Calculated properties

Compound	Symmetry	System	Theory	Remark	Result
Ga3AlPAs3	R3m	-	GFN1-xTB (tight binding)	-	softest optical mode frequency at q = 0 (negative if unstable) 40.84 cm-1
AlSe (aluminium monoselenide)	R3m, No. 160	-	rev-vdW-DF2	-	softest optical mode frequency at q = 0 (negative if unstable) 62.39 cm-1; directionally averaged lattice thermal conductivity κ_L at 300 K 20.02 W/(m·K); basal-plane (⊥ c) lattice thermal conductivity at T = 300 K 29.10 W/(m·K); lattice thermal conductivity parallel to c (300 K) 1.857 W/(m·K); lattice thermal conductivity (κ_xx + κ_yy + κ_zz)/3 at 300 K with one isotope per element 22.46 W/(m·K)
SrPH	R3m, No. 160	-	GGA-PBEsol	-	softest optical mode frequency at q = 0 (negative if unstable) 162.9 cm-1; mean high-frequency relative permittivity 7.181; isotropically averaged refractive index n(λ → ∞) 2.680
LiSrP	P-6m2	-2.4% biaxial strain in the (11-20) plane	CHGNet 0.3.0 (machine-learned potential)	-	softest optical mode frequency at q = 0 (negative if unstable) 125.2 cm-1
Zn4MgS3Te2	Imm2, No. 44	+2% uniaxial strain along [100], other dimensions held	GGA-PBEsol	-	softest optical mode frequency at q = 0 (negative if unstable) 39.53 cm-1
GaNiPdZr	F-43m, No. 216	-	GGA-PBEsol	-	softest optical mode frequency at q = 0 (negative if unstable) 77.33 cm-1
Ge4Sn2S4TeSe	Cm, No. 8	-1% biaxial strain in the (001) plane	PET-MAD-S 1.6 (machine-learned potential)	doubtful: it relaxed to a cell whose proportions differ from the given one's by over 8%	softest optical mode frequency at q = 0 (negative if unstable) 46.05 cm-1
Al2WHf3	P-3m1, No. 164	-	MACE-MPA-0 (machine-learned potential)	-	softest optical mode frequency at q = 0 (negative if unstable) 88.19 cm-1
In2GeTe	I-42d	+0.8% biaxial strain in the (001) plane	PET-MAD-S 1.6 (machine-learned potential)	-	softest optical mode frequency at q = 0 (negative if unstable) 39.97 cm-1
AlBN2	Pm, No. 6	at 5 GPa	r2SCAN+rVV10	-	softest optical mode frequency at q = 0 (negative if unstable) 293.6 cm-1; directionally averaged lattice thermal conductivity κ_L at 300 K 83.03 W/(m·K); lattice thermal conductivity (κ_xx + κ_yy + κ_zz)/3 at 300 K with one isotope per element 84.07 W/(m·K)
Cu3Au2	I4/mmm, No. 139	at 12 GPa	r²SCAN	-	softest optical mode frequency at q = 0 (negative if unstable) 91.44 cm-1
C40 tantalum digermanide	-	+2.25% shear strain between [0001] and [1-100]	MACE-MPA-0 (machine-learned potential)	-	softest optical mode frequency at q = 0 (negative if unstable) 103.5 cm-1
KAgF2	P63/mmc	+3% biaxial strain in the (11-20) plane, other dimensions held	GGA-PBEsol	-	softest optical mode frequency at q = 0 (negative if unstable) -42.33 cm-1; mean high-frequency relative permittivity 2.733; isotropically averaged refractive index n(λ → ∞) 1.653
GaZnTi2	P4/mmm, No. 123	-	GGA-PBEsol	-	softest optical mode frequency at q = 0 (negative if unstable) 154.7 cm-1
CuIr3	Pmmm, No. 47	-	HSE03	-	softest optical mode frequency at q = 0 (negative if unstable) 120.0 cm-1
Al2AsSb	I-42d, No. 122	+1.2% biaxial strain in the (001) plane	r²SCAN	-	softest optical mode frequency at q = 0 (negative if unstable) 85.82 cm-1; directionally averaged lattice thermal conductivity κ_L at 300 K 41.12 W/(m·K); basal-plane (⊥ c) lattice thermal conductivity at T = 300 K 42.20 W/(m·K); lattice thermal conductivity parallel to c (300 K) 38.98 W/(m·K); lattice thermal conductivity (κ_xx + κ_yy + κ_zz)/3 at 300 K with one isotope per element 42.22 W/(m·K)
ZrFe4Au	F-43m	-1.5% biaxial strain in the (001) plane, other dimensions held	MACE-MPA-0 (machine-learned potential)	-	softest optical mode frequency at q = 0 (negative if unstable) 101.0 cm-1
In2AgZr	P4/mmm, No. 123	-	GGA-PBEsol	-	softest optical mode frequency at q = 0 (negative if unstable) 89.13 cm-1; phonon-limited basal-plane resistivity at 300 K 16.80 uOhm cm; phonon contribution to the c-axis resistivity at 300 K 11.51 uOhm cm; electron-phonon coupling parameter 0.216; electron mean free path at 300 K 13.04 nm
AlCoVLi	F-43m, No. 216	+2.4% biaxial strain in the (001) plane, other dimensions held	HSE	-	softest optical mode frequency at q = 0 (negative if unstable) 198.3 cm-1
Ag2In	Cmcm	+0.75% biaxial strain in the (001) plane	HSE	-	softest optical mode frequency at q = 0 (negative if unstable) 60.89 cm-1
ScBiSbInO6	R3, No. 146	-	GGA-PBEsol	-	softest optical mode frequency at q = 0 (negative if unstable) 82.44 cm-1; mean high-frequency relative permittivity 5.599; isotropically averaged refractive index n(λ → ∞) 2.366; n_e − n_o -0.112
Li6AsSb	P-6m2, No. 187	-	PET-OMAD-S (machine-learned potential)	-	softest optical mode frequency at q = 0 (negative if unstable) 64.39 cm-1
Hg4S3Se	P3m1, No. 156	-	GGA-PBEsol	-	softest optical mode frequency at q = 0 (negative if unstable) 19.89 cm-1; directionally averaged lattice thermal conductivity κ_L at 300 K 0.896 W/(m·K); lattice thermal conductivity (κ_xx + κ_yy + κ_zz)/3 at 300 K with one isotope per element 0.898 W/(m·K)
KNa4I5	Immm, No. 71	-	PET-OMat-S (machine-learned potential)	-	softest optical mode frequency at q = 0 (negative if unstable) 27.98 cm-1